Within r2SCAN+rVV10, C4H5N2O3P [P21/c] is found to have a splitting of the top two valence bands of 0.00 eV.
Within r2SCAN+rVV10, Cs3AuI2 [Immm] is found to have a splitting of the top two valence bands of 0.60 eV.